First-principles data

With r²SCAN+rVV10, we obtain for Ba$_{6}$N$_{3}$Br$_{2}$Cl (P-3m1) a rigidity modulus of 20 GPa and a Young's modulus of 53 GPa.
With spin-polarised G0W0@r²SCAN (with r²SCAN+U's spin-orbit coupling added), we obtain for CuAs$_{2}$O$_{6}$ (C2/m) a conduction band edge spin splitting (r2SCAN+G0W0 with SOC) of 0.00 eV, a G0W0 quasiparticle band gap including spin-orbit coupling (r2SCAN starting point) of 2.53 eV and an E(lowest empty d) − E$_{CBM}$ (G₀W₀/r²SCAN + SOC) of 0.00 eV.
Calculations on Ti$_{2}$ZnIn (P4/mmm) with PBEsol yield a bulk modulus of 115 GPa.
Calculations on Sr2BiOsO6 (C2/m) with PBEsol+DMFT at 600 K yield a DMFT magnetic-ion character of the band-edge states (lesser of the two edge values, 0 if there is no gap or a broad band defines it) of 66 %.